| formula | symmetry | case | method | enthalpy of formation [eV atom⁻¹] | lab value |
|---|---|---|---|---|---|
| Zn2Mn2Nb2O9 | P-3c1 | - | r²SCAN | -2.3 | - |
| Ni4Si | I4/m | - | r²SCAN | -0.3 | - |
| SrSbO2Cl | Cmcm | - | r2SCAN+rVV10 | -2.4 | - |
| PrNiIn | P-62m | - | r²SCAN | -0.5 | - |
| Zn3BeO4 | Pmn2_1 | - | HSE | -1.8 | - |
| TlHPO3 | P2_1/c | - | HSE | -1.6 | - |
| AuSeO3 | P-1 | - | HSE | -0.4 | - |
| V-phase Ti4Ni4Si7 | - | - | r²SCAN | -0.7 | - |
| Nd5Ta2O12 | C2/m | - | r²SCAN | -3.5 | - |
| BeCdSi2P4 | C2 | treated as non-magnetic | HSE | -0.3 | - |
| Zr4C2O | C2/m | - | r2SCAN+rVV10 | -1.5 | - |
| chalcopyrite AgInTe2 | - | - | HSEsol | -0.4 | formation enthalpy -123 kJ/mol, or -0.3187 eV/atom |